{"compound": "pristine (1̄11) facet of m-HfO₂", "system": "C atom (in C6H18N3Zr; bonded to 3 H and N; one of 6 alike) of the adsorbed product of the step Zr(NMe2)4 → Zr(NMe2)3* + NMe2*, 0.76 nm⁻² coverage", "method": "r2SCAN+rVV10", "remark": "the product may have lower forms", "shortest bond length C-H [Å]": 1.09, "longest bond length C-H [Å]": 1.10, "bond length C-N [Å]": 1.47, "height above the adsorbate-free surface's top heavy atom [Å]": 1.9}
{"compound": "bare β-Si3N4(10-10)", "system": "C atom (bonded to 2 H, C and Zn; C-C 1.53 Å, C-Zn 1.99 Å) of intact adsorbed ZnEt2, coverage 0.76 per nm²", "method": "r2SCAN+rVV10", "remark": "at best metastable, as a reacted form is lower", "shortest bond length C-H [Å]": 1.09, "longest bond length C-H [Å]": 1.10, "height above the adsorbate-free surface's top heavy atom [Å]": 2.9}